{"compound": "otherwise bare GaN(10-10)", "system": "reaction Al(CH3)3(g) + NH2* → NH(Al(CH3)2)* + CH4(g) (exchange with a surface group; the two bonds swap partners) at a surface Ga atom, N-H at a neighbouring site, 1.32 nm² periodic surface cell", "method": "transition-state theory on r2SCAN+rVV10", "remark": "not checked against measurements", "log rate (base 10, s⁻¹ per free site) with the gas at 1 Torr as the initial state, at 700 °C": 2.7, "log rate (base 10, s⁻¹ per free site) with the gas at 1 Torr as the initial state, at 900 °C": 2.2, "log rate (base 10, s⁻¹ per free site) with the gas at 1 Torr as the initial state, at 1100 °C": 1.9, "lg(k/s⁻¹), adsorbed state → TS, at 700 °C": 5.6, "lg(k/s⁻¹), adsorbed state → TS, at 900 °C": 7.0, "lg(k/s⁻¹), adsorbed state → TS, at 1100 °C": 8.1}
{"compound": "β-Si3N4(0001) with a NH2 coverage of 6.0 nm⁻² and a NH coverage of 6.0 nm⁻²", "system": "etch step (*N)2(*NH)SiF + MeOH(g) → (*N)2SiF(OCH3)···*NH2 (MeOH adding across the Si-N back bond (to *NH)), A = 1.50 nm² per surface cell", "method": "transition-state theory on RPBE//r2SCAN+rVV10", "remark": "r2SCAN+rVV10 missed its lab check on barriers", "lg(r/s⁻¹) per free surface site at 25 °C, starting from the gas at a pressure of 1 Torr": -35.0, "lg(r/s⁻¹) per free surface site at 250 °C, starting from the gas at a pressure of 1 Torr": -19.5, "lg(r/s⁻¹) per free surface site at 600 °C, starting from the gas at a pressure of 1 Torr": -11.1}
{"compound": "F-covered SiO2(0001) (α-quartz, 9.7 F/nm²)", "system": "etch step (*O)SiF3 + COF2(g) → *OCOF + SiF4(g) (COF2 breaking the last Si-O back bond; once the site has reacted with 1 HF), 1.44 nm² slab model", "method": "transition-state theory on HSE06-D3(BJ)//r2SCAN+rVV10", "remark": "r2SCAN+rVV10 missed its lab check on barriers", "log10 of the rate of passage through the TS in s⁻¹ per free site from the gas-phase reactant at 1 Torr and 25 °C": -45.0, "log10 of the rate of passage through the TS in s⁻¹ per free site from the gas-phase reactant at 1 Torr and 250 °C": -26.1, "log10 of the rate of passage through the TS in s⁻¹ per free site from the gas-phase reactant at 1 Torr and 600 °C": -15.9, "log₁₀[k(25 °C)/s⁻¹] for reaction from the adsorbed complex": -37.3, "log₁₀[k(250 °C)/s⁻¹] for reaction from the adsorbed complex": -17.3}
{"compound": "Ge(100)-(2×1):F with one F per dimer atom", "system": "etch step (*Ge)2GeF2 + HF(g) → (*Ge)GeF3 + *GeH (HF breaking the Ge-Ge back bond; once the site has reacted with 1 F2), 1.28 nm² slab model", "method": "transition-state theory on RPBE//r2SCAN+rVV10", "remark": "r2SCAN+rVV10 missed its lab check on barriers", "log10 of the rate of passage through the TS in s⁻¹ per free site from the gas-phase reactant at 1 Torr and 25 °C": -18.4, "log10 of the rate of passage through the TS in s⁻¹ per free site from the gas-phase reactant at 1 Torr and 250 °C": -9.0, "log10 of the rate of passage through the TS in s⁻¹ per free site from the gas-phase reactant at 1 Torr and 600 °C": -3.9}
{"compound": "Si(100)-(2×1), with one H on each dimer atom", "system": "etch step (*Si)Si(OH)3 + H2O(g) → *SiH + Si(OH)4(g) (H2O breaking the last Si-Si back bond; once the site has reacted with 2 H2O), 1.18 nm² cell", "method": "transition-state theory on r2SCAN+rVV10", "remark": "this method missed its lab check on barriers; a higher saddle may lie on the way", "lg(r/s⁻¹) per free surface site at 25 °C, starting from the gas at a pressure of 1 Torr": -14.9, "lg(r/s⁻¹) per free surface site at 250 °C, starting from the gas at a pressure of 1 Torr": -7.7, "lg(r/s⁻¹) per free surface site at 600 °C, starting from the gas at a pressure of 1 Torr": -3.8, "log10 of the rate coefficient in s⁻¹ for crossing the activation barrier from the adsorbed state, 25 °C": -11.6, "log10 of the rate coefficient in s⁻¹ for crossing the activation barrier from the adsorbed state, 250 °C": -1.5, "log10 of the rate coefficient in s⁻¹ for crossing the activation barrier from the adsorbed state, 600 °C": 3.8}
{"compound": "(0001) face of 4H-SiC with one hydrogen atom bonded to every surface silicon atom", "system": "etch step (*C)3SiH + NF2(g) → (*C)3Si• + NHF2(g) (NF2• taking H), 0.98 nm² slab model", "method": "transition-state theory on rev-vdW-DF2//r2SCAN+rVV10", "remark": "r2SCAN+rVV10 missed its lab check on barriers; on the hexagonally stacked one of this polytype's two terraces; semilocal DFT tends to lower or remove radicals' barriers; the products lie above the transition state", "log10 of the rate of passage through the TS in s⁻¹ per free site from the gas-phase reactant at 1 Torr and 25 °C": -5.4, "log10 of the rate of passage through the TS in s⁻¹ per free site from the gas-phase reactant at 1 Torr and 250 °C": -2.0, "log10 of the rate of passage through the TS in s⁻¹ per free site from the gas-phase reactant at 1 Torr and 600 °C": 0.1, "log₁₀[k(25 °C)/s⁻¹] for reaction from the adsorbed complex": 3.1}
{"compound": "otherwise H-terminated Si(001)-(2×1)", "system": "reaction H2O(g) → OH* + H* (dissociative adsorption) at the two atoms of one dimer (bare Ge and bare Ge), lateral cell area of 2.36 nm²", "method": "transition-state theory on RPBE//r2SCAN+rVV10", "remark": "r2SCAN+rVV10 missed its lab check on barriers", "log rate (base 10, s⁻¹ per free site) with the gas at 1 Torr as the initial state, at 400 °C": -1.6, "log rate (base 10, s⁻¹ per free site) with the gas at 1 Torr as the initial state, at 600 °C": -0.7, "log rate (base 10, s⁻¹ per free site) with the gas at 1 Torr as the initial state, at 800 °C": 0.0, "log rate (base 10, s⁻¹ per free site) with the gas at 1 Torr as the initial state, at 1000 °C": 0.4}
{"compound": "fluorinated monoclinic HfO2(-111), with 18.3 F per nm²", "system": "ligand transfer F* + Zn(CH3)2 → CH3* + ZnF(CH3), which hands CH3 to a top Hf atom (originally bonded to 5 F and 3 O), 1.31 nm² cell", "method": "transition-state theory on HSE06-D3(BJ)//r2SCAN+rVV10", "remark": "r2SCAN+rVV10 missed its lab check on barriers; a lower path may exist; the products lie above the transition state; the starting site has a lower form; the surface is metastable, as it has a lower form", "lg(r/s⁻¹) per free surface site at 150 °C, starting from the gas at a pressure of 1 Torr": -2.9, "lg(r/s⁻¹) per free surface site at 250 °C, starting from the gas at a pressure of 1 Torr": -2.2, "lg(r/s⁻¹) per free surface site at 350 °C, starting from the gas at a pressure of 1 Torr": -1.6, "log10 of the rate coefficient in s⁻¹ for crossing the activation barrier from the adsorbed state, 150 °C": 2.4, "log10 of the rate coefficient in s⁻¹ for crossing the activation barrier from the adsorbed state, 250 °C": 4.1, "log10 of the rate coefficient in s⁻¹ for crossing the activation barrier from the adsorbed state, 350 °C": 5.3}
{"compound": "Mo(110), with half a layer of O in threefold hollows (2×1)", "system": "reaction H2 → H* + H* (dissociative adsorption), 1.12 nm² cell", "method": "transition-state theory on rev-vdW-DF2//r2SCAN+rVV10", "remark": "r2SCAN+rVV10 missed its lab check on barriers", "log rate (base 10, s⁻¹ per free site) with the gas at 1 Torr as the initial state, at 100 °C": 3.8, "log rate (base 10, s⁻¹ per free site) with the gas at 1 Torr as the initial state, at 200 °C": 3.8, "log rate (base 10, s⁻¹ per free site) with the gas at 1 Torr as the initial state, at 300 °C": 3.8, "log rate (base 10, s⁻¹ per free site) with the gas at 1 Torr as the initial state, at 400 °C": 3.8}
{"compound": "amorphous Al2O3 with 7.2 F/nm²", "system": "ligand transfer F* + BCl3 → Cl* + BFCl2, which hands Cl to a top Al atom (originally bonded to 2 O and 2 F), A = 1.11 nm² per surface cell", "method": "transition-state theory on r2SCAN+rVV10", "remark": "this method missed its lab check on barriers; a barrierless path may exist; a lower path may exist; one patch of a glass that a learned potential made; the surface is metastable, as it has a lower form", "lg(r/s⁻¹) per free surface site at 150 °C, starting from the gas at a pressure of 1 Torr": 4.2, "lg(r/s⁻¹) per free surface site at 250 °C, starting from the gas at a pressure of 1 Torr": 3.7, "lg(r/s⁻¹) per free surface site at 350 °C, starting from the gas at a pressure of 1 Torr": 3.3, "log10 of the rate coefficient in s⁻¹ for crossing the activation barrier from the adsorbed state, 150 °C": 9.6, "log10 of the rate coefficient in s⁻¹ for crossing the activation barrier from the adsorbed state, 250 °C": 10.1, "log10 of the rate coefficient in s⁻¹ for crossing the activation barrier from the adsorbed state, 350 °C": 10.4}